DFT results

- monoclinic KTlBa5Nb8O26 (Cm): r2SCAN meta-GGA ΔH_f -2.97 eV per atom
- tetragonal Ta8SbSe (P4mm): r2SCAN meta-GGA net magnetic moment μ 0.00 μB/atom
- Bi3Nb8N6 (P-3): r2SCAN meta-GGA mean atomic volume 15.8 Å3/atom
- monoclinic ordered Cu3PSe2.5S1.5 (Pm): r2SCAN meta-GGA mean atomic volume 19.1 Å3/atom
- A15 Zr3Au (Pm-3n): r2SCAN meta-GGA modulus of elasticity in shear 56 GPa, Young modulus 146 GPa
- trigonal InSiAsO6 (P-31c): HSE06 hybrid DFT theoretical E_g^dir 4.98 eV, theoretical E_gap with SO coupling 4.77 eV, density 5.85 g/cm³, formation energy ΔE_cp relative to the most competing phases 35 meV per atom
- orthorhombic BaIn2O4(110) slab (Pnma): r2SCAN meta-GGA γ_surf 1.11 J m⁻²
- Pb2Sc5Hf2N6 (P63/mmc): r2SCAN+rVV10 density 8.33 g/cm³, atomization energy per atom 6.39 eV per atom, DOS at E_F 0.288 per eV per atom
- tetragonal ZnBeGe2N4 (I-4): HSE06 hybrid DFT theoretical bandgap energy 3.86 eV
- BiSe (Cmcm), (110) surface: r2SCAN+D4 γ_surf 0.24 J m⁻²
- rhombohedral BiSc3S6 (R3): r2SCAN meta-GGA ΔH_f -1.71 eV per atom
- orthorhombic InWO4 (Cmmm): r2SCAN+U ΔH_f -2.08 eV per atom